Computed values

compound, case, functional, remark, total electron-impact ionization cross section at 100 eV [Å²], total electron-impact ionization cross section at 200 eV [Å²], total electron-impact ionization cross section at 500 eV [Å²], total electron-impact ionization cross section at 1000 eV [Å²]
gaseous c-C4H8, name: cyclobutane, binary-encounter-Bethe (BEB) theory on G0W0 levels//ωB97X-D3(BJ), not checked against measurements, 10.9, 8.60, 5.00, 3.02
gaseous ZrCl3Br, name: bromotrichlorozirconium, binary-encounter-Bethe (BEB) theory on G0W0 levels//ωB97X-D3(BJ), not checked against measurements, 17.3, 13.3, 7.58, 4.54
gaseous FeBr2(CO), name: dibromo(carbonyl)iron, binary-encounter-Bethe (BEB) theory on G0W0 levels//ωB97X-D3(BJ), not checked against measurements, 14.1, 11.4, 6.92, 4.27
gaseous BrCN, name: cyanogen bromide, binary-encounter-Bethe (BEB) theory on G0W0 levels//ωB97X-D3(BJ), not checked against measurements, 6.67, 5.30, 3.11, 1.88
gaseous TaH2Cl3, name: trichlorodihydridotantalum, binary-encounter-Bethe (BEB) theory on G0W0 levels//ωB97X-D3(BJ), not checked against measurements, 14.8, 11.4, 6.56, 3.94
gaseous MoH2Cl4, name: tetrachlorodihydridomolybdenum, binary-encounter-Bethe (BEB) theory on G0W0 levels//ωB97X-D3(BJ), not checked against measurements, 18.8, 14.5, 8.36, 5.02
gaseous Si(GeH3)Cl3, name: trichloro(germyl)silane, binary-encounter-Bethe (BEB) theory on G0W0 levels//ωB97X-D3(BJ), not checked against measurements, 16.5, 12.5, 7.01, 4.17
gaseous AlMe2(OAc), name: (acetato)dimethylaluminium, binary-encounter-Bethe (BEB) theory on G0W0 levels//ωB97X-D3(BJ), not checked against measurements, 16.5, 13.3, 7.85, 4.78
gaseous NbO2Cl, name: chlorodioxoniobium, binary-encounter-Bethe (BEB) theory on G0W0 levels//ωB97X-D3(BJ), not checked against measurements, 10.8, 8.89, 5.38, 3.31
gaseous YCl3(PMe3), name: trichloro(trimethylphosphine)yttrium, binary-encounter-Bethe (BEB) theory on G0W0 levels//ωB97X-D3(BJ), not checked against measurements, 26.7, 20.5, 11.7, 7.01
gaseous TaCl5(NH3), name: amminepentachlorotantalum, binary-encounter-Bethe (BEB) theory on G0W0 levels//ωB97X-D3(BJ), not checked against measurements, 23.9, 18.5, 10.6, 6.39